Mn₂MoO₆ (space group P4₂/mnm, no. 136) by r2SCAN+U => calculated band gap E_g 0.00 eV